Sb-substituted polar orthorhombic Hf0.5Zr0.5O2 with Sb on 12.5% of cation sites and 3.12% of the O sites vacant to compensate it, zero pressure, single Hf14Zr14Sb4O62 SQS realization, lowest switching path found with all atoms free to move independently, 32 f.u. by r2SCAN+rVV10 (remark: not checked against measurements) -> ferroelectric switching barrier 32.7 meV per formula unit
RuAl (CsCl prototype), Σ3 (111)[1-10] symmetric tilt grain boundary, Co on Ru site, Γ = 1/0.62 atoms/nm² by RPBE (remark: not checked against measurements; the fracture surfaces are metastable) -> Rice-Wang change in cleavage work per impurity atom (negative when embrittling), impurity at its minimum-energy site on either cleaved surface -0.51 eV
Ga–P bond cleavage in GaCl2(H2O)-PH2 (a cluster model of GaP) by HBr in aqueous solution, route starting with metal binding of the new group, in 1 M pre-associated etchant with 3 extra explicit solvent waters by ωB97M-V/C-PCM//B3LYP-D4 (remark: this method missed its lab check; in ωB97M-V/SMD it lies below a neighboring minimum, so is no barrier from that side; includes the metal's uptake of water; the metal may hold too few waters) -> G_rel of the 3rd TS (Ga-P bond-breaking step, T = 25 °C, zero at isolated reactants) -26.2 kJ mol⁻¹
electron-impact ion-pair formation from gas-phase AsClBr giving AsCl⁺ and Br⁻ by B2GP-PLYP-D3(BJ)//ωB97X-D3(BJ) (remark: not checked against measurements) -> thermodynamic threshold (T = 0 K) 8.26 eV